Computed values

According to r2SCAN+rVV10, Mg₄Ni₄GeSb₃ [No. 215] has a difference in %R between polarizations (λ = 633 nm) of 0 points and a red-green coordinate a* minus yellow-blue coordinate b* of 8.0.

At the r2SCAN level, KZn2O2 [I4/mmm] shows a difference in %R between polarizations (λ = 633 nm) of 5 points, an avg. imaginary dielectric constant from band-to-band transitions (800–2500 nm) of 0.2, an average C_abs/V of a small sphere in water (λ = 700–1350 nm) of 35.2 μm² per μm³ and an average C_abs/V of a small sphere in water (λ = 400–700 nm) of 9.3 μm² per μm³.

According to r2SCAN+rVV10, Li₂₂Cu₇Ge₇Te₄ [No. 160] has a difference in %R between polarizations (λ = 633 nm) of 24 points and a red-green coordinate a* minus yellow-blue coordinate b* of 45.

According to r2SCAN+rVV10, Sr₃Ag₈TiNb₃O₁₃ [No. 129] has a difference in %R between polarizations (λ = 633 nm) of 14 points.

At the r2SCAN level, NbTeS₄ [No. 14] shows a difference in %R between polarizations (λ = 633 nm) of 44 points.

According to r2SCAN, MgHf₂N₃ [No. 164] has a difference in %R between polarizations (λ = 633 nm) of 26 points, an avg. imaginary dielectric constant from band-to-band transitions (800–2500 nm) of 0.1, an average C_abs/V of a small sphere in water (λ = 700–1350 nm) of 16.4 μm² per μm³ and an average C_abs/V of a small sphere in water (λ = 400–700 nm) of 18.0 μm² per μm³.

At the r2SCAN level, Ac₂OTe₄ [No. 38] shows a difference in %R between polarizations (λ = 633 nm) of 64 points.

At the r2SCAN level, CaLu4Hf3N8 [R-3m] shows a difference in %R between polarizations (λ = 633 nm) of 1 points, an avg. imaginary dielectric constant from band-to-band transitions (800–2500 nm) of 2.2, an average C_abs/V of a small sphere in water (λ = 700–1350 nm) of 33.9 μm² per μm³ and an average C_abs/V of a small sphere in water (λ = 400–700 nm) of 5.8 μm² per μm³.

According to r2SCAN, LiZr4N5 [I4/m] has a difference in %R between polarizations (λ = 633 nm) of 28 points, an avg. imaginary dielectric constant from band-to-band transitions (800–2500 nm) of 7.6, an average C_abs/V of a small sphere in water (λ = 700–1350 nm) of 9.8 μm² per μm³ and an average C_abs/V of a small sphere in water (λ = 400–700 nm) of 27.2 μm² per μm³.

According to r2SCAN, Mg₂Cu₂SnGe [No. 115] has a difference in %R between polarizations (λ = 633 nm) of 2 points and a red-green coordinate a* minus yellow-blue coordinate b* of 71.

At the r2SCAN level, LiCu2S2 [I-42d] shows a difference in %R between polarizations (λ = 633 nm) of 0 points, an avg. imaginary dielectric constant from band-to-band transitions (800–2500 nm) of 2.9, an average C_abs/V of a small sphere in water (λ = 700–1350 nm) of 39.3 μm² per μm³ and an average C_abs/V of a small sphere in water (λ = 400–700 nm) of 6.3 μm² per μm³.

At the r2SCAN+rVV10 level, Zr2TiS3Cl3 [Pmmn] (wavelength: 633, thickness: 10) shows a difference in %R between polarizations (λ = 633 nm) of 57 points.

According to r2SCAN, Ca₂Te₅Cl₂ [No. 63] has a difference in %R between polarizations (λ = 633 nm) of 75 points.

According to r2SCAN, Sr₂Te₅Cl₂ [No. 115] has a difference in %R between polarizations (λ = 633 nm) of 61 points.

At the r2SCAN level, GaSn₉ [No. 82] (wavelength: 633, thickness: 10) shows a difference in %R between polarizations (λ = 633 nm) of 0 points.

According to r2SCAN, Ba2TaO4 [I4/mmm] has a difference in %R between polarizations (λ = 633 nm) of 9 points, an avg. imaginary dielectric constant from band-to-band transitions (800–2500 nm) of 3.0, an average C_abs/V of a small sphere in water (λ = 700–1350 nm) of 37.9 μm² per μm³ and an average C_abs/V of a small sphere in water (λ = 400–700 nm) of 4.8 μm² per μm³.

According to r2SCAN, Na3BaNiBi5 [P4/nmm] has a difference in %R between polarizations (λ = 633 nm) of 69 points.

According to r2SCAN+rVV10, Rb₁₂Ag₃O₅ [No. 150] has a difference in %R between polarizations (λ = 633 nm) of 8 points.

According to r2SCAN, K₂Ta₂O₅ [No. 131] has a difference in %R between polarizations (λ = 633 nm) of 59 points, an avg. imaginary dielectric constant from band-to-band transitions (800–2500 nm) of 2.7, an average C_abs/V of a small sphere in water (λ = 700–1350 nm) of 34.3 μm² per μm³ and an average C_abs/V of a small sphere in water (λ = 400–700 nm) of 8.3 μm² per μm³.

According to r2SCAN, CaZr₂N₃ [No. 164] has a difference in %R between polarizations (λ = 633 nm) of 32 points, an avg. imaginary dielectric constant from band-to-band transitions (800–2500 nm) of 10.8, an average C_abs/V of a small sphere in water (λ = 700–1350 nm) of 22.5 μm² per μm³ and an average C_abs/V of a small sphere in water (λ = 400–700 nm) of 13.6 μm² per μm³.

According to PBEsol, Cs₂Rb₄O [No. 142] (wavelength: 633, thickness: 10) has a difference in %R between polarizations (λ = 633 nm) of 10 points, an average C_abs/V of a small sphere in water (λ = 400–700 nm) of 16.2 μm² per μm³, an average C_abs/V of a small sphere in water (λ = 700–1350 nm) of 56.5 μm² per μm³ and an avg. imaginary dielectric constant from band-to-band transitions (800–2500 nm) of 6.0.

At the r2SCAN level, CdB₄N₄ [No. 187] shows a difference in %R between polarizations (λ = 633 nm) of 45 points.

At the r2SCAN level, Ca₅BiO₅ [No. 123] shows a difference in %R between polarizations (λ = 633 nm) of 73 points.

According to r2SCAN, BaLa4O6 [C2/m] has a difference in %R between polarizations (λ = 633 nm) of 40 points, an avg. imaginary dielectric constant from band-to-band transitions (800–2500 nm) of 7.9, an average C_abs/V of a small sphere in water (λ = 700–1350 nm) of 25.6 μm² per μm³ and an average C_abs/V of a small sphere in water (λ = 400–700 nm) of 13.2 μm² per μm³.